Simulation summary

When an O vacancy near an interface of the HfO₂/SiO₂/Si(110) stack (0.5 Å into the amorphous SiO2 from interface 1, the upper (110) face of Si against SiO2, total charge 0, reaction: Si-Si + H2O → Si-OH + H-Si) is calculated with HSE06 (remark: one path at one site in one model; not checked against measurements), the reaction energy (final less initial state) is -0.63 eV.